According to GGA-PBEsol, Cs2Na2SeTe [No. 99] has a directionally averaged long-wavelength refractive index of 2.093 and a refractive index difference ne − no of -0.021.
According to GGA-PBEsol, magnesium scandium hafnium oxide (MgSc2HfO6) [No. 148] has a directionally averaged long-wavelength refractive index of 2.039 and a refractive index difference ne − no of -0.349.
According to GGA-PBEsol, magnesium mercury zinc sulfide (MgHgZn2S4) [No. 121] has a directionally averaged long-wavelength refractive index of 2.494.
According to GGA-PBEsol, GaAl2BN4 [No. 121] (-3% (001) biaxial strain) has a directionally averaged long-wavelength refractive index of 2.271 and a refractive index difference ne − no of -0.041.
At the GGA-PBEsol level, Cs2Ca2AsSb [No. 99] shows a directionally averaged long-wavelength refractive index of 2.530.
According to GGA-PBEsol, CsNa2BN2 [No. 139] has a directionally averaged long-wavelength refractive index of 1.940 and a refractive index difference ne − no of 0.078.
According to GGA-PBEsol, YAlO2S [No. 99] has a directionally averaged long-wavelength refractive index of 2.161 and a refractive index difference ne − no of -0.014.
According to GGA-PBEsol, CaGa2SiN4 [I-42m] has a directionally averaged long-wavelength refractive index of 2.411 and a refractive index difference ne − no of -0.041.
According to GGA-PBEsol, Cu3NbS3Se [No. 160] has a directionally averaged long-wavelength refractive index of 2.666.
According to GGA-PBEsol, Al2Se2Te [No. 109] has a directionally averaged long-wavelength refractive index of 2.512 and a refractive index difference ne − no of -0.080.
At the GGA-PBEsol level, sodium scandium sulfide (NaScS2) [No. 164] shows a directionally averaged long-wavelength refractive index of 2.506 and a refractive index difference ne − no of -0.489.
According to GGA-PBEsol, B5N4P [No. 82] has a directionally averaged long-wavelength refractive index of 2.417 and a refractive index difference ne − no of -0.012.
At the GGA-PBEsol level, HfGe4SiN8 [No. 160] shows a directionally averaged long-wavelength refractive index of 2.746.
According to GGA-PBEsol, GeSiS4 [No. 82] has a directionally averaged long-wavelength refractive index of 2.430 and a refractive index difference ne − no of 0.049.
At the GGA-PBEsol level, zinc aluminum oxide (Zn3Al2O6) [No. 160] shows a directionally averaged long-wavelength refractive index of 1.997.
At the GGA-PBEsol level, Al7P6As [No. 160] shows a directionally averaged long-wavelength refractive index of 2.909 and a refractive index difference ne − no of 0.000.
According to GGA-PBEsol, LuSc3O6 [R-3] has a directionally averaged long-wavelength refractive index of 2.114 and a refractive index difference ne − no of -0.138.
At the GGA-PBEsol level, Ca2OTe [No. 129] shows a directionally averaged long-wavelength refractive index of 2.415.
According to GGA-PBEsol, Y2S2Te [No. 164] has a directionally averaged long-wavelength refractive index of 2.871.
According to GGA-PBEsol, rubidium yttrium thallium telluride (RbY2TlTe4) [No. 187] has a directionally averaged long-wavelength refractive index of 2.889.
According to r²SCAN, AuAsO2 [No. 11] (-0.8% (001) biaxial strain) has a directionally averaged long-wavelength refractive index of 2.506.
At the GGA-PBEsol level, scandium yttrium aluminum oxide (Sc2YAlO6) [No. 148] shows a directionally averaged long-wavelength refractive index of 2.062 and a refractive index difference ne − no of -0.226.
At the GGA-PBEsol level, half-Heusler TiCoAs [F-43m] shows a directionally averaged long-wavelength refractive index of 4.356 and a refractive index difference ne − no of 0.000.
According to GGA-PBEsol, Al5PSb4 [I-4] has a directionally averaged long-wavelength refractive index of 3.388.